Calculated properties

Sc2InN in R-3m; r²SCAN; (ρλ)_ab 10.55 10⁻¹⁶ Ω m²; ρ × λ parallel to the c axis 27.11 10⁻¹⁶ Ω m²
HfNbCN in R3m; LDA; (ρλ)_ab 7.778 10⁻¹⁶ Ω m²; ρ × λ parallel to the c axis 13.47 10⁻¹⁶ Ω m²
TiPtRu2 in P4/mmm, in the unit cell of TiPtNi2; r²SCAN; (ρλ)_ab 5.273 10⁻¹⁶ Ω m²; ρ × λ parallel to the c axis 6.043 10⁻¹⁶ Ω m²
Y2ScMg in P4mm; r²SCAN; (ρλ)_ab 17.94 10⁻¹⁶ Ω m²; ρ × λ parallel to the c axis 19.92 10⁻¹⁶ Ω m²
RuCu in P4mm; GGA-PBEsol; (ρλ)_ab 5.172 10⁻¹⁶ Ω m²; ρ × λ parallel to the c axis 19.24 10⁻¹⁶ Ω m²; Hill-averaged Poisson ratio 0.319; longitudinal acoustic velocity (polycrystalline average) 5.712 km s⁻¹; polycrystalline shear wave velocity 2.946 km s⁻¹; θ_D from elastic constants 422.9 K
LaNiSn2Ge in I4mm; GGA-PBEsol; (ρλ)_ab 17.18 10⁻¹⁶ Ω m²; ρ × λ parallel to the c axis 58.12 10⁻¹⁶ Ω m²; Hill-averaged Poisson ratio 0.313; longitudinal acoustic velocity (polycrystalline average) 4.156 km s⁻¹; polycrystalline shear wave velocity 2.168 km s⁻¹; θ_D from elastic constants 259.4 K
NbV2Pd3 in P4/mmm; GGA-PBEsol; (ρλ)_ab 6.863 10⁻¹⁶ Ω m²; ρ × λ parallel to the c axis 7.970 10⁻¹⁶ Ω m²; Hill-averaged Poisson ratio 0.306; longitudinal acoustic velocity (polycrystalline average) 5.918 km s⁻¹; polycrystalline shear wave velocity 3.130 km s⁻¹; θ_D from elastic constants 428.8 K
CdHfZn4 in P6/mmm; GGA-PBEsol; (ρλ)_ab 14.40 10⁻¹⁶ Ω m²; ρ × λ parallel to the c axis 10.63 10⁻¹⁶ Ω m²; Hill-averaged Poisson ratio 0.309; longitudinal acoustic velocity (polycrystalline average) 3.984 km s⁻¹; polycrystalline shear wave velocity 2.095 km s⁻¹; θ_D from elastic constants 275.3 K